Computed values

| compound | space group | system | method | remark | result |
|---|---|---|---|---|---|
| orthorhombic zinc tantalum nitride (Zn2TaN3) | Cmc2_1 | point defect V_Ta | r2SCAN with HSE06 band edges | further charges may be stable | (4−/3−) charge transition level above the VBM 3.44 eV; (4−/3−) charge transition level below the CBM 0.06 eV |
| β-Si3N4 | P63/m | P on Si's site next to P on Si's site | HSE06 | - | E_b (positive means attraction) for p-type limit, E_F = E_v -0.70 eV; E_b (positive means attraction) for E_F = E_v + E_g/2 -0.70 eV; E_b (positive means attraction) for neutral defects 2.98 eV |
| tetragonal aluminium thiophosphate | P-42c | point defect Si_Al | r2SCAN+rVV10 with HSE06 band edges | - | number of unpaired electrons per defect of charge +1 0.00; number of unpaired electrons per defect of charge 0 1; number of unpaired electrons per defect of charge -1 0.00 |
| cubic Cu-Zr-In compound Cu2ZrIn(100) slab | Fm-3m | terminated by half a plane of Cu over ZrIn | r²SCAN | - | electron work function 4.35 eV |
| monoclinic Sr2P2S6(100) slab | P2_1/c | terminated by S over S and Sr, from the bulk band edges | HSE06 | - | ionization energy 6.49 eV |
| orthorhombic zinc gallium oxide | Imma | point defect V_Ga, lattice site 4e (0, 0.25, 0.63), growth environment where the defect forms most readily | r2SCAN with HSE06 band edges | - | defect formation enthalpy with the Fermi energy at midgap 4.70 eV |
| stannite Cu2HgGeS4(110) slab | - | terminated by half a plane of Cu over S, from the bulk band edges | HSE06 | - | ionization energy 6.06 eV |
| orthorhombic La-Fe-Al compound LaFe2Al8(010) slab | Pbam | terminated by Al over LaAl | r²SCAN | - | electron work function 4.15 eV |
| tetragonal Sc-Co-Ni compound Sc5Co4Ni(110) slab | P4/mmm | terminated by Sc5Co4Ni over Sc5Co4Ni | r²SCAN | - | average surface stress (f_xx + f_yy)/2 (positive in tension) 0.9 N/m |
| Ba2BiInS5 | Cmc21 | Bi on Ba's site, site 4a at 0 0.11 0 | r2SCAN+rVV10 with HSE06 band edges | - | number of unpaired electrons per defect of charge +1 0.00; number of unpaired electrons per defect of charge 0 1 |
| mazorite (tribarium phosphate) | - | point defect Eu_Ba, crystallographic site 3a located at 0, 0, 0 | r2SCAN with HSE06 band edges | - | emission FWHM at 300 K for electron capture in charge state +1 0.65 eV |
| wurtzite GaN | P63mc | Mg on Ga's site next to a vacancy of Ga | HSE06 | Mg_Ga–v_Ga(-4) may not be converged; Mg_Ga–v_Ga can rearrange into a lower defect; shallow levels aren't counted | lower limit of the stable charge-state range -4 e |
| monoclinic HfO2 | P21/c | C on O's site next to N on O's site | HSE06 | a level of C_O–N_O may be missing | metastable (2−/−) charge transition level above the VBM 4.07 eV; metastable (2−/−) charge transition level below the CBM 1.61 eV; metastable (3−/2−) charge transition level above the VBM 3.29 eV; metastable (3−/2−) charge transition level below the CBM 2.39 eV |
| rhombohedral lanthanum aluminum oxide | - | vacancy-mediated aluminum self-diffusion, q=-3 | RPA+ on r2SCAN's orbitals | In 80 sites r2SCAN's value is 7.30 eV, so it may not be converged with the cell's size; not checked against measurements | E_m (shortest jump, 3.79 Å) 8.12 eV |
| monoclinic Ba-Ag-Au compound Ba6Ag3Au | P2_1/m | point defect V_Ba^0, 2e (0.74, 0.25, 0.68), Ba-rich environment | r²SCAN | - | ΔE_f 1.15 eV |
| half-Heusler ZrNiBi(110) slab | - | terminated by ZrNiBi over ZrNiBi | r²SCAN | - | average surface stress (f_xx + f_yy)/2 (positive in tension) 2.9 N/m |